We ran r²SCAN on an O atom (bonded to 2 In and 1 Ga; 2.95 Å from the defect) at interstitial H (charge -1; as H on metal; nearest metals In at 1.9 Å, In at 2.0 Å, Zn at 2.2 Å, Ga at 3.2 Å and Zn at 3.3 Å) in low-density amorphous InGaZnO₄ (5.53 g/cm³) (remark: not checked against measurements; a learned potential made the glass; usually not the lowest form at this charge; without the cell's charged background, about 0.2 eV higher per unit of positive charge; with the core hole its sign may differ) and found that its initial-state contribution to the O 1s binding energy shift from the average over O atoms in the defect-free film is 0.63 eV and its initial-state oxygen 1s core-electron binding energy minus that of the same atom without the defect is -0.18 eV.